Computed values

When the (110) surface of MgSnBi2 (space group I-42d) (9.5 Å film) is calculated with PBEsol, the surface formation energy is 0.38 J/m^2. We ran HSE06 on a (110) slab of FeRhPdZn (space group No. 216) (film 6.3 angstroms in thickness) (remark: doubtful: it includes the strain energy of another functional's geometry) and found that its surface formation energy is 1.63 J/m^2. We ran WC on the (101) surface of Sc3Cu2Al (space group P4/mmm) (6.1 Å film) (remark: doubtful: it includes the strain energy of another functional's geometry) and found that its surface formation energy is 1.85 J/m^2. We ran MACE-MPA-0 (machine-learned potential) on a (110) slab of fluorite-type PtSn2 (space group No. 225) (film 4.6 angstroms in thickness) and found that its surface formation energy is 0.57 J/m^2. We ran r2SCAN on a (11-20) slab of Co2PtTe6 (space group No. 162) (film 13.4 angstroms in thickness) and found that its surface formation energy is 0.70 J/m^2. We ran HSE06 on a (010) slab of VPd6Cu5 (space group No. 65) (film 5.8 angstroms in thickness) (remark: doubtful: it includes the strain energy of another functional's geometry) and found that its surface formation energy is 1.38 J/m^2. We ran r2SCAN+rVV10 on a (10-11) slab of MgNi2In4 (space group No. 166) (film 11.1 angstroms in thickness) and found that its surface formation energy is 1.08 J/m^2. We ran HSE06 on the (11-20) surface of Fe2CoNi (space group R3m) (3.7 Å film) (remark: doubtful: it includes the strain energy of another functional's geometry) and found that its surface formation energy is 1.81 J/m^2. We ran vdW-DF-cx on the (10-10) surface of Mg2RhAl3 (space group P63/mmc) (13.6 Å film) (remark: doubtful: it includes the strain energy of another functional's geometry) and found that its surface formation energy is 1.13 J/m^2. We ran PBEsol on a (010) slab of ordered GeSe0.25Te0.75 (space group No. 13) (film 16.5 angstroms in thickness) and found that its surface formation energy is 0.35 J/m^2. We ran r2SCAN+SOC on a (111) slab of cubic ceria (film 9.3 angstroms in thickness) and found that its surface formation energy is 0.87 J/m^2. Experiment gives CeO2 (Fm-3m) a mean surface energy of 1.16 J/m² (surface enthalpy, anhydrous surface, averaged over facets, calorimetry on nanoparticles). When the (100) surface of Hf3P (space group I-4) (10.6 Å film) is calculated with r2SCAN, the surface formation energy is 2.11 J/m^2.